Calculations on Pb2Ti3O8 in C2/m with r2SCAN+rVV10 yield a formation energy of -2.74 eV atom⁻¹.
With r2SCAN, we obtain for SrMg2F6 in P-31m a formation energy of -3.95 eV atom⁻¹.
Calculations on Co3In2O8 in C2/m with r2SCAN+U yield a formation energy of -1.40 eV atom⁻¹.
With r2SCAN, we obtain for YRhTe in F-43m a formation energy of -1.25 eV atom⁻¹.
With r2SCAN+rVV10, we obtain for Y2Te3 in Fddd a formation energy of -1.69 eV atom⁻¹.
With r2SCAN, we obtain for RbLuO2 in R-3m a formation energy of -2.95 eV atom⁻¹.
With r2SCAN, we obtain for CdBeSe2 in Pna21 a formation energy of -0.83 eV atom⁻¹.
Calculations on Cu2GaAlSe4 in I-42m with r2SCAN yield a formation energy of -0.65 eV atom⁻¹.